Simulation summary

Within DFT-r2SCAN, CsNa2SbO4 [I-42m] is found to have a low-frequency dielectric constant of 6.
triclinic CdNaKSiS<sub>2</sub>Se<sub>2</sub> [P1] was studied in DFT-PBEsol, where its low-frequency dielectric constant equals 12.
Within DFT-PBEsol, tetragonal ZrHfSiGeO<sub>8</sub> [I-4m2] is found to have a low-frequency dielectric constant of 14.
Within r2SCAN+D3(BJ), K2NiF4-type dicalcium silicate is found to have a low-frequency dielectric constant of 14.
Within DFT-PBEsol, monoclinic InCd<sub>2</sub>NaSe<sub>3</sub>S [Cm] (remark: doubtful) is found to have a low-frequency dielectric constant of 10.
triclinic Be<sub>2</sub>Cs<sub>2</sub>Br<sub>3</sub>Cl<sub>3</sub> [P1] was studied in DFT-r2SCAN, where its low-frequency dielectric constant equals 5.
Within DFT-PBEsol, B-vanadium pentoxide is found to have a low-frequency dielectric constant of 83. Experiment gives V2O5 (Pmmn) a static permittivity of 13.84.
Within DFT-r2SCAN, BaLu2O4 [Fd-3m] is found to have a low-frequency dielectric constant of 16.
Within DFT-r2SCAN, rhombohedral KFrI<sub>2</sub> [R-3m] is found to have a low-frequency dielectric constant of 5.
Within DFT-PBEsol, orthorhombic BeCd<sub>2</sub>Mg<sub>2</sub>Se<sub>5</sub> [Imm2] is found to have a low-frequency dielectric constant of 9.
K2NaInI4 [P2/m] (+1.5% uniaxial strain along [010], other dimensions held) was studied in DFT-r2SCAN, where its low-frequency dielectric constant equals 10.
Within DFT-PBEsol, monoclinic Zn<sub>4</sub>CdSe<sub>4</sub>Te [Cm] (same cell size and shape as MgZn<sub>4</sub>Se<sub>4</sub>Te) (remark: doubtful) is found to have a low-frequency dielectric constant of 11.
Within DFT-r2SCAN, Mg2Cd2SeS3 [P1] is found to have a low-frequency dielectric constant of 9.
Within DFT-PBEsol, Li2Ga2S3Se [C2] is found to have a low-frequency dielectric constant of 8.
Within DFT-PBEsol, cubic Li<sub>2</sub>NaP [Fm-3m] is found to have a low-frequency dielectric constant of 15.
BaSiP2O8 [C2/m] (at 3 GPa) was studied in DFT-r2SCAN, where its low-frequency dielectric constant equals 8.
orthorhombic cadmium metatantalate [Imm2] was studied in DFT-PBEsol, where its low-frequency dielectric constant equals 107.
HgGaAlS3Se [P1] (-1% biaxial strain in the (010) plane) was studied in DFT-r2SCAN, where its low-frequency dielectric constant equals 11.
Within DFT-r2SCAN, SrCaZrPbO6 [R3] (-0.8% uniaxial strain along [1-100]) is found to have a low-frequency dielectric constant of 21.
Within DFT-PBEsol, Be3Zn3TeSe5 [Cm] (remark: doubtful: it relaxed to a cell whose proportions differ from the given one's by over 8%) is found to have a low-frequency dielectric constant of 9.
Within BLYP, cubic BAs [F-43m] is found to have a low-frequency dielectric constant of 10.
Within DFT-r2SCAN, hexagonal SrLiP [P-6m2] is found to have a low-frequency dielectric constant of 18.
hexagonal MgBaOS [P6<sub>3</sub>mc] was studied in PBEsol+U, where its low-frequency dielectric constant equals 10.
Within DFT-r2SCAN, trigonal PdRb<sub>2</sub>F<sub>6</sub> [P-3m1] (same cell size and shape as K<sub>2</sub>PdF<sub>6</sub>) is found to have a low-frequency dielectric constant of 5.